Simulation summary

1. CH3CH2CH2CH3 adsorbed on Si-terminated Mo3Si(110): rev-vdW-DF2 maximum C-C bond length within the adsorbate 1.53 angstrom
2. gas-phase dissociation SiH3(Me-amd) → SiH3 + Me-amd, Me-amd: N,N'-dimethylacetamidinato: PBE0-D3(BJ)//ωB97X-D3(BJ) (remark: not checked against measurements) dissociation energy at 0 K 3.72 eV
3. gas-phase dissociation Ga(MeCp)Me⁺ → Ga(MeCp) + CH3⁺: ωB97M-V//ωB97X-D3(BJ) (remark: not checked against measurements) D(0 K) 4.80 eV
4. carbon (Fd-3m, cubic), Ga on C's site at the coherent twin boundary on (111), charge state -1: PBEsol on r²SCAN geometries (remark: not checked against measurements) E_seg at the site nearest the fault plane, negative for binding -0.346 eV
5. aqueous Ge(OH)₃-OSi(OH)₃ + H₃PO₄ reaction (Ge–O cleavage, SiGe oxide cluster model), with 3 extra explicit water molecules and 1 M etchant, via an associative route: LC-ωPBE-D3(BJ)/SMD//B3LYP-D4 (remark: this method missed its lab check) Gibbs free energy of the reactant complex relative to the separated reactants at 25 °C -0.1 kJ mol⁻¹, free energy of the Ge–O bond-forming transition state TS1 relative to the isolated reactants at 25 °C 36.3 kJ mol⁻¹, G(first intermediate, adduct) − G(separated reactants) at 25 °C 18.6 kJ mol⁻¹, relative Gibbs energy of TS2 (hydrogen transfer, 25 °C, separated reactants as zero) 40.1 kJ mol⁻¹, relative Gibbs energy of the adduct INT2 (25 °C, separated reactants as zero) 38.9 kJ mol⁻¹, Gibbs energy ΔG of the Ge–O bond-breaking transition state TS3 at 25 °C referenced to infinitely separated reactants 41.8 kJ mol⁻¹
6. bare anatase TiO2(101), ordered monolayer of the carboxylic acid C5H10O2 (R-COOH → RCOO* + H*, R = butyl, H* on a surface anion): r²SCAN+rVV10 on rev-vdW-DF2 geometries (remark: not checked against measurements; a small difference, which magnifies errors; at one density or more, protons moved, so the layer isn't quite the equation's product) ΔE per added molecule (3.45 → 5.17 molecules/nm², ΔE < 0 favorable) -1.4 eV
7. zinc-blende InAs (F-43m), Si on In's site, in the growth that favours it most, with chemical potentials relative to the elements of -0.14 eV for Si and -0.64 eV for In: r²SCAN+rVV10 with HSE06 band edges + a hydrogenic model with r²SCAN's band mass (remark: not checked against measurements) formation energy in the 0 charge state with the Fermi level at the valence band maximum 0.29 eV
8. bare Ru(0001), reaction OMe* → H2C=O* + H* (ligand's decomposition on a metal; following MeOH → OMe* + H), 1.01 nm² cell: RPBE//r²SCAN+rVV10 (remark: not checked against measurements) E_rxn 0.15 eV
9. amorphous InGaZnO4, In atom (neighbours O at 1.99, 2.02, 2.07 and 2.23 Å; nearest metal Zn at 2.97 Å; 2.47 Å from the defect) at an O vacancy (charge +2; the missing O was bonded to 1 In, 1 Ga and 1 Zn; nearest metals Ga at 2.1 Å, Zn at 2.1 Å, In at 2.5 Å, Ga at 3.0 Å and Zn at 3.4 Å): HSE06 ΔSCF on r²SCAN geometries (remark: not checked against measurements; a learned potential made the glass; without the cell's charged background, about 0.2 eV higher per unit of positive charge) EB(In 3d) − ⟨EB(In 3d, defect-free film)⟩ 0.32 eV
10. Ge(100)-(2×1) with one SH and one H per dimer, all SH on the same side of the dimer row, reaction S-H* + HfCl4 → S-HfCl3* + HCl (first ligand exchange), 1.28 nm² supercell: ωB97M-V//r²SCAN+rVV10 (remark: r2SCAN+rVV10 missed its lab check on barriers; no saddle was found) barrier height referenced to the adsorbed state 1.12 eV, overall barrier height, largest energy difference between any state and a later, higher one, counting desorption 1.12 eV
11. vacuum-separated Hf₀.₅Zr₀.₅O₂ (110) slab containing 8 cation planes and constructed from the non-centrosymmetric orthorhombic structure (space group Pca2_1), spontaneous polarization along c, Hf/Zr/Hf/Zr plane sequence, top and bottom surfaces each with 3 HCl added per 37 Å²: PBEsol on r²SCAN+rVV10 geometries (remark: not checked against measurements) surface energy γ (mean of both faces, relative to the crystal and free HCl at 0 K) -0.38 J m-2, excess energy over the bulk monoclinic (P21/c) polymorph and free HCl molecules at 0 K -54.0 meV per cation, bulk energy difference ΔE, parent phase minus monoclinic (P21/c) phase 55.8 meV per cation, mean HCl uptake energy per molecule, relative to the adsorbate-free film (negative if downhill) -1.511 eV
12. pristine (100) surface of TiN, reaction Ru(C6H6)(chd) → Ru(chd)* + C6H6* (and then C6H6 leaves to the gas; Ru(C6H6)(chd) = (benzene)(1,3-cyclohexadiene)ruthenium), surface cell area 1.16 nm²: rev-vdW-DF2//r²SCAN+rVV10 (remark: not checked against measurements) ΔE_rxn (separated reactants → adsorbed products) -1.55 eV, reaction energy from the separated reactants to the separated products -0.82 eV, reaction energy for desorption of the gaseous product 0.73 eV
13. B1 tantalum monocarbide: r²SCAN (remark: not checked against measurements) area fraction of open FS sheets 89 %, closed electron pockets, proportion of FS area 11 %
14. amorphous SiO₂ film surface with an areal OH density of 4.1/nm², TiCl4 adsorbed on a full inhibitor layer of bis(dimethylamino)dimethylsilane (bound by SiMe2(NMe2)2 + H* → SiC4H12N* + C2H7N; 2.1 per nm²), less one molecule per cell,, surface cell area 1.45 nm²: transition-state theory on HSE06-D3(BJ)//r²SCAN+rVV10 (remark: not checked against measurements; one patch of a glass that a learned potential made; the reference layer relaxed to a lower form; the slab has a lower form; with estimated vibrations) kB T² d ln k_des/dT for molecular desorption at 250 °C 0.60 eV, lg(k_des/s⁻¹), molecular desorption, T = 150 °C 9.8, lg(k_des/s⁻¹), molecular desorption, T = 250 °C 11.2, lg(k_des/s⁻¹), molecular desorption, T = 350 °C 12.1
15. step in which adsorbed CHCHCHCH(CH)O and adsorbed O react to give adsorbed CHCHCHCH(C)O and adsorbed OH on Mo(111): harmonic transition-state theory on optB88-vdW//rev-vdW-DF2 (remark: the same calculation in rev-vdW-DF2 missed its lab check on barriers) log10 of the site-normalized forward rate constant in s⁻¹ at unit coverages, 200 °C 2.9, log10 of the site-normalized forward rate constant in s⁻¹ at unit coverages, 300 °C 4.7, log10 of the site-normalized forward rate constant in s⁻¹ at unit coverages, 400 °C 6.0, log10 of the site-normalized backward rate constant in s⁻¹ at unit coverages, 300 °C 4.0
16. oxidation by H₂O₂ in water of the Ge–Si bond in SiGe under native oxide (modeled as a Ge(OSiH₃)(SiH₃)₂-SiH₃ cluster), stepwise oxidative pathway, 1 M etchant, 3 added explicit waters: ωB97M-V/SMD//B3LYP-D4 (remark: this method missed its lab check; ωB97M-V's barriers for Ge and SiGe are far above those from measured etch rates) Gibbs free energy barrier at 25 °C (largest rise from the reactants or any preceding minimum) 100.6 kJ mol⁻¹, log₁₀(k_TST/s⁻¹) per bond (25 °C, [etchant] = 1 M) -4.8, dilute-limit log k at 25 °C (k = second-order Eyring rate constant per bond in M⁻¹ s⁻¹) -4.8